First-principles data

SrSi2 (strontium disilicide) in I41/amd, (110) surface plane, 6.1 Å slab by vdW-DF-cx (remark: doubtful: it includes the strain energy of another functional's geometry) -> surface energy per unit area 0.94 J/m²
zinc-blende indium(III) antimonide(110) surface, 4.7 Å slab by PET-OMat-S+D3(BJ) (machine-learned potential) -> surface energy per unit area 0.47 J/m²
GeSc2Se2Te2(100) surface in Imm2, 5.6 Å slab by LDA -> surface energy per unit area 0.30 J/m²
Ag3PS4 in Pmn21, (100) surface, 7.5 Å film by PBE (remark: doubtful: it includes the strain energy of another functional's geometry) -> surface energy per unit area 0.21 J/m²